Q: What does sX-LDA give for the (010) surface plane of SrO3 [Aea2] (d_slab = 12.9 Å)?
A: The electron affinity is 1.32 eV.

Task: estimate the MS2 result for an ultrathin sheet of Zr2TiS6.
Answer: electron affinity 5.54 eV

Q: What does LDA give for the (11-20) surface plane of KBiSTe [R3m] (d_slab = 4.3 Å)?
A: The electron affinity is 2.62 eV.

Q: What does r2SCAN give for a neutral Hf antisite on the Ti site in a sheet of Hf2TiSe6 (supercell of 36 atoms)?
A: The electron affinity is 5.21 eV.

Task: estimate the HSE06 result for the (11-20) surface plane of PbSnTe2 [R3m] (d_slab = 8.8 Å).
Answer: electron affinity 3.54 eV

Task: estimate the TASK result for the (001) surface of RaPo [Fm-3m] (14.6 Å film).
Answer: electron affinity 0.99 eV

Q: What does r2SCAN+D3(BJ) give for a sheet of Hf5SSe9 [Cm] (1 layer)?
A: The electron affinity is 4.93 eV.

Q: What does r2SCAN give for the (110) surface of MgZnS2 [Pmn21] (10.1 Å film)?
A: The electron affinity is 3.02 eV.